DFT results

PBE0-D3(BJ) gives gaseous [ZnHCl]2 a dipole moment of 0.01 D, a highest occupied molecular orbital eigenvalue, ε_HOMO of -8.43 eV, a calculated HOMO-LUMO separation of 7.72 eV, a ZPE correction to the electronic energy of 40.6 kJ/mol, a S⦵(298 K) of 358 J/(mol K) and a harmonic frequency of the strongest IR band of 1972 cm^-1.

harmonic transition-state theory on RPBE//rev-vdW-DF2 gives HCN* dissociation to CH* + N* on Si-terminated PtSi(011) (cell axes ordered b < a < c) (remark: the surface itself rearranges; a lower minimum than the products' lies just after the saddle; a much lower path may exist) a 300 °C reverse rate constant per site at unit coverages, log10(k/s⁻¹) of 8.0.

DFT-r2SCAN gives single hydrogen atom at an oxygen vacancy site in amorphous In-Ga-Zn oxide, cation ratio In:Ga:Zn = 3:1:2 (charge -1, H coordinated to In at 1.81 Å, nearest-neighbour O of H at 2.69 Å) (remark: a learned potential made the glass; this method's wavenumbers just missed their lab check) a highest harmonic wavenumber of H of 1540 cm^-1 and a Bader charge of H of -0.46 e.

PBE0-D3(BJ) gives the gas-phase reaction InHBr2 → InHBr + Br (remark: not checked against measurements) an enthalpy of bond dissociation at 298 K of 327.7 kJ/mol and a ΔS_rxn at 298 K and 1 bar of 134 J/(mol K).

r2SCAN+rVV10 gives the removal of one surface atom as MoOF4(g) on O-precovered Mo(110) (θ_O = 0.5 ML, 2×1, threefold hollows) after F adsorption to a coverage of 10.7 nm⁻² (surface area of 1.12 nm² per cell) (remark: not checked against measurements; a rebuilt layer, which a real surface needn't reach; an upper bound) a minimum removal energy over the sites sampled, any ligands coming from the surface of 2.61 eV.

r2SCAN+rVV10 gives the reaction [C6H13S]* + Hf(NMe2)4 → NMe2* + [C6H13S]Hf(NMe2)3 (Hf(NMe2)4 = tetrakis(dimethylamido)hafnium) at a full inhibitor layer of hexanethiol (bound by HexSH + OH* → C6H13S* + H2O; 4.2 per nm²), less one molecule per cell, on a-HfO2 with an OH site density of 6.7 sites/nm² (A = 1.19 nm² per cell) (remark: not checked against measurements; one patch of a glass that a learned potential made; the separated products may be too high) a reaction energy including product desorption, relative to the separated reactants of 0.06 eV.

transition-state theory on HSE06-D3(BJ)//r2SCAN+rVV10 predicts that the reaction SiH3* + H* → SiH2* + H2(g) (elimination from an adsorbed fragment; the group's H leaves with the other site's H) at the two atoms of one dimer (Si-SiH3 and Si-H) on otherwise H-saturated Si(001)(2×1) (A = 2.36 nm² per surface cell) (remark: not checked against measurements) has a log₁₀ of the first-order rate constant for barrier crossing at 400 °C, in s⁻¹ of -5.5, a log₁₀ of the first-order rate constant for barrier crossing at 600 °C, in s⁻¹ of -0.9, a log₁₀ of the first-order rate constant for barrier crossing at 800 °C, in s⁻¹ of 2.1 and a log₁₀ of the first-order rate constant for barrier crossing at 1000 °C, in s⁻¹ of 4.1.

ωB97M-V//ωB97X-D3(BJ) gives the gas-phase dissociative electron attachment e⁻ + ZrF2(NMe2)2 → ZrF(NMe2)2 + F⁻ (remark: not checked against measurements) a thermochemical threshold at 0 K of 3.40 eV.

r2SCAN+rVV10 gives wurtzite AlN co-doped with Si on 4.17% of cation sites and C on 4.17% of anion sites (fully relaxed, single Al46Si2C2N46 SQS, single domain) a clamped-ion piezoelectric constant e33 of -0.44 C/m², an internal-strain part of the piezoelectric stress constant e33 of 1.96 C/m² and a C33 at fixed internal atomic coordinates of 476 GPa.

r2SCAN-D4//ωB97X-D3(BJ) gives the gas-phase ligand exchange Mo(CH2CHCH2)Cp(CO)2 + Si2H6 → MoHCp(CO)2 + CH2CHCH2SiH2SiH3 (remark: not checked against measurements) an enthalpy change of the reaction at 298 K of 154.1 kJ/mol.

DFT-r2SCAN gives the (Ti_{Si}–H_{i}) defect complex in beta-silicon nitride (charge +1, C1 symmetry, atom: the defect's H, with 1 N and 1 Ti as neighbours) a highest single-atom vibrational wavenumber with all other atoms frozen of 2430 cm^-1, a ν̃_E (intermediate-stiffness axis, all other atoms fixed) of 1352 cm^-1 and a lowest principal Einstein frequency of the atom with the rest of the lattice held fixed of 1186 cm^-1.

r2SCAN+rVV10//rev-vdW-DF2 gives the reaction HCHO* → CH2* + O* on Si-terminated tetragonal MoSi2(112) (remark: not checked against measurements) a ΔE of reaction with adsorbates at infinite separation of -0.91 eV.